{"compound": "LuYO2(O2)", "space_group": "Cm", "system": "(010) surface, ending in LuYO2(O2) over LuYO2(O2)", "method": "r2SCAN", "perpendicular relaxation of the outermost lutetium atoms away from the slab's central plane [angstrom]": -0.20, "perpendicular relaxation of the outermost yttrium atoms away from the slab's central plane [angstrom]": -0.10}
{"compound": "monoclinic SrNi(CN)4·5H2O(11-2) slab", "space_group": "C2/m, no. 12", "system": "SrN2H2 termination above C2N2H3O2", "method": "r2SCAN+rVV10", "perpendicular relaxation of the outermost nitrogen atoms away from the slab's central plane [angstrom]": 0.09, "perpendicular relaxation of the outermost strontium atoms away from the slab's central plane [angstrom]": -0.94}